DFT results

When tetragonal Sc$_4$Hf$_4$Bi$_3$As (#107) is calculated with PET-OMAD-S (machine-learned potential), the bulk modulus is 86 GPa.